First-principles data

Crystal  Space group  Case  Method  Remark  Result
amorphous Ga-Zn oxide (Ga:Zn = 1:2)  -  Ga atom (neighbours O at 1.83, 1.84 and 1.87 Å; H at 1.62 Å; nearest metal Zn at 2.78 Å; 1.62 Å from the defect) at an O vacancy with one H 2.1 Å away (charge +1; as H on metal; the missing O was bonded to 3 Ga; the metals nearest to the vacant site are Ga at 1.9 Å, Ga at 2.2 Å, Ga at 2.4 Å, Zn at 2.6 Å and Zn at 2.7 Å)  LAK ΔSCF on r2SCAN geometries  not checked against measurements; a learned potential made the glass; without the cell's charged background, about 0.2 eV higher per unit of positive charge  core-level Ga 2p binding-energy shift (relative to its element's mean in the defect-free film) 0.18 eV
reaction HBr* → Br* + H* on Sc/Si-terminated ScSi(010) (axes c < a < b)  -  -  optB88-vdW//rev-vdW-DF2  the same calculation in rev-vdW-DF2 missed its lab check; the saddle is mainly another motion than the bond's breaking  activation barrier from the adsorbed reactant 0.03 eV; energy of the transition state relative to the gas-phase reactant -0.47 eV
monoclinic ZrO$_{2}$  P2$_{1}$/c, No. 14  substitutional scandium impurity at the zirconium site adjacent to a substitutional chlorine impurity at the oxygen site, charge-state-specific ground-state geometry  DFT-HSE06  not checked against measurements  relaxation volume (charge 0) 6.0 Å³; slope of the formation energy with tensile biaxial strain in the (001) plane (charge 0) -189 meV/%; slope of the formation energy with tensile strain under uniaxial stress along [100] (charge 0) -25 meV/%
reaction 13 Al(CH3CH(CH2)CH3)3(g) + 3 TiI4(g) → Ti3Al(s) + 12 Al(CH3CH(CH2)CH3)2I(g) + 15/2 CH3CH(CH3)CH3(g) + 15/2 CH3C(CH2)CH3(g)  -  -  rev-vdW-DF2  this method missed its lab check, putting depositions too far uphill  electronic reaction energy -0.94 eV; reaction free energy with each gas at 1 bar (200 °C) -9.89 eV; reaction free energy with each gas at 1 bar (300 °C) -11.68 eV; reaction free energy with each gas at 1 bar (400 °C) -13.45 eV
rutile SnO$_{2}$  -  substitutional mercury impurity at the tin site, charge +1, spin 1/2, about C2h symmetry, nucleus: Sn with 6 O at 2.03 to 2.07 Å, 2.04 Å from the atom with the most spin, mean of 2 alike  DD-PBE0 on HSE06 geometries  the isotropic part lacks core polarization  isotropic ¹¹⁹Sn hyperfine coupling a 145 MHz; axial ¹¹⁹Sn hyperfine coupling b (A∥ = a + 2b) -2.50 MHz
supported Pt_5 cluster on 1L PtSe$_{2}$ (1T polytype)  -  most stable configuration found, no reaction with the surface  rev-vdW-DF2  the same calculation in r2SCAN+rVV10 missed its lab check; rests on an intact structure that is metastable against reacting with the surface; the program warned about an electronic state  binding energy per atom against free atoms (positive if bound) 4.15 eV
monoclinic HfO$_{2}$  -  substitutional yttrium impurity at the hafnium site adjacent to a substitutional carbon impurity at the oxygen site, charge 0, spin 1/2, on the O site with 3 Hf at a mean 2.08 Å, about C1 symmetry, nucleus: O with 1 C at 1.47 Å and 3 Hf at 2.22 Å, 1.47 Å from the atom with the most spin  DFT-HSE06  -  net p spin on the atom (in its PAW sphere) 0.040 electrons
silicon (space group Fd-3m) with a substitutional vanadium concentration of 1.5×10²¹ atoms/cm³ (3.12 at.%)  -  periodically doped with neutral impurities, r2SCAN cell parameters from before doping, excluding SOC  DFT-r2SCAN  not checked against measurements; its carriers are neither clearly free nor bound  magnetic moment per dopant 2.94 μB; magnetic moment on V 2.26 μB; magnetic moment on V's neighbors -0.03 μB
a Ga vacancy with added H near the interface of Al2SiO5 on GaN(0001)  -  3.5 Å into the GaN from interface 1, the Ga face, (0001), of GaN against Al2SiO5  DFT-r2SCAN  one site in one model; not checked against measurements  binding energy (positive if bound) relative to a free H atom (charge 0 before and after) 4.77 eV; binding energy (positive if bound) relative to a free H atom (charge -1 before and after) 4.95 eV; binding energy (positive if bound) relative to a free H atom (charge -2 before and after) 4.96 eV; binding energy (positive if bound) relative to a free H atom (Fermi level at the CBM of GaN) 4.52 eV
clean (0001)-oriented α-Al$_{2}$O$_{3}$ surface  -  Br atom (bonded to Ti, and to Al of the surface; Br-Ti 2.63 Å, Br-surface Al 2.41 Å) of intact adsorbed TiBr4, coverage 0.73 × 10¹⁴ cm⁻²  r2SCAN ΔSCF on r2SCAN+rVV10 geometries  its lab check passed, but had no case like this; partly dissociated, with a bond stretched by over 18%  core-level Br 3d5/2 binding energy (from the vacuum level of the adsorbate-free surface, calibrated to one measured line) 74.91 eV
bare (111)-oriented iridium surface  -  C atom (bonded to 3 H and N; one of 4 alike) of intact adsorbed SiMe2(NMe2)2, coverage 0.98 × 10¹⁴ cm⁻²  RPBE ΔSCF on r2SCAN+rVV10 geometries  not checked against measurements  core-level C 1s binding-energy shift (relative to C bonded to 3 H and N in gaseous SiMe2(NMe2)2, after adding the adsorbate-free surface's work function) -0.10 eV
α-quartz SiO$_{2}$  P3$_{2}$21, No. 154  lithium at an interstitial site adjacent to a substitutional magnesium impurity at the silicon site, charge-state-specific ground-state geometry  DFT-HSE06  the supercell may bias an open shell's anisotropy; not checked against measurements  transition level above the valence band top at a hydrostatic volume change of -1.5% (0/-1) 2.000 eV; transition level above the valence band top at a hydrostatic volume change of +1.5% (0/-1) 2.000 eV; transition level above the valence band top at -2% biaxial strain in the (001) plane (0/-1) 2.025 eV; transition level above the valence band top at +2% biaxial strain in the (001) plane (0/-1) 2.000 eV; transition level above the valence band top at -1% strain under uniaxial stress along [100] in the most favourable orientation (0/-1) 2.001 eV; transition level above the valence band top at +1% strain under uniaxial stress along [100] in the most favourable orientation (0/-1) 1.988 eV